First-principles data

* tetragonal Mo4WNb5 (No. 123): DFT-PBEsol elastic tensor component C44 67.09 GPa, Poisson's ratio νH in the Hill approximation 0.336, longitudinal sound velocity vl (polycrystalline) 5.788 km/s, aggregate shear-wave velocity VS 2.878 km/s, Debye temperature from elastic constants 378.9 K
* (110)-oriented tetragonal ZnNi2Co surface (No. 123), slab thickness = 3.6 Å: DFT (r2SCAN) E_vac − EF 4.6 eV
* (110)-oriented tetragonal Ru3Nb5 surface (No. 123), slab thickness = 11.2 Å: hybrid DFT (HSE06) E_vac − EF 4.3 eV
* hexagonal GaTi4GeN2 (No. 187), Pb_Ga, 1-in-4 replacement: DFT-PBEsol (remark: doubtful) substitutional energy 1.2 eV
* (100)-oriented tetragonal ZnMgSrGe2 surface (No. 119), slab thickness = 10.9 Å: SG4 (remark: doubtful: it includes the strain energy of another functional's geometry) surface energy σ 1.0 J m-2
* cubic InFe4Ta (No. 216), neutral In_Fe, 24-atom supercell: DFT (r2SCAN) mean outward NN displacement Δr around the defect 0.086 Å, largest atomic shift in the host crystal 0.093 Å
* orthorhombic PdRh4 (No. 71): vdW-DF3-opt1 density of states within about 0.2 eV of the Fermi energy 1.484 states/eV per atom
* tetragonal Al3ZnBa (No. 107), neutral Al_i, 45-atom cell, μi = μi(pure element): PET-MAD-S 1.6 (machine-learned potential) formation energy 1.4 eV
* orthorhombic Cu3Mg5Au6 (No. 38): PET-MAD-S 1.6 (machine-learned potential) maximum zone-centre vibrational frequency of the computational cell 345.0 1/cm
* (010)-oriented monoclinic ZnTlLiSe2 surface (No. 12), slab thickness = 8.3 Å: HSE12+SOC EA 2.8 eV
* monoclinic Cu2RhIr3Sc6 (No. 8): SOGGA (remark: doubtful: it includes the strain energy of another functional's geometry) energy of mixing ΔE_mix (reference states: Sc3Ir2Cu and Sc3Rh2Cu, both in space group Cmmm) -2.788 meV/atom
* 2H delafossite AlCuO2, Ru_Al, doped with 25% ruthenium: AM05 (remark: doubtful: the moment doesn't fit the electron count, so bands are partly filled on this k-mesh) total spin magnetic moment of the cell 0.795 μB, maximum atom-resolved spin moment 0.729 μB